Simulation summary

diamond-cubic Ge [Fd$\bar{3}$m], carbon interstitial, at the measured lattice, charge +1, spin 1/2, about C2v symmetry, nucleus: Ge with 4 Ge at 2.44 to 2.45 Å, 7.31 Å from the atom with the most spin, mean of 4 alike; HSE06 (remark: the isotropic part lacks core polarization); ⁷³Ge isotropic HF parameter a: -1.32 MHz; ⁷³Ge anisotropic hf coupling A$_{aniso}$ (A∥ = A$_{iso}$ + 2A_aniso): -0.23 MHz
α-quartz GeO2 [P3121], Al on Ge's site next to interstitial H, charge +1, spin 1/2, about C1 symmetry, nucleus: Ge with 4 O at 1.72 to 1.83 Å, 1.83 Å from the atom with the most spin; HSE06 (remark: HSE06, which gave the structure, may spread the hole too far; the isotropic part lacks core polarization); ⁷³Ge isotropic HF parameter a: 12.1 MHz; ⁷³Ge anisotropic hf coupling A$_{aniso}$ (A∥ = A$_{iso}$ + 2A_aniso): 0.35 MHz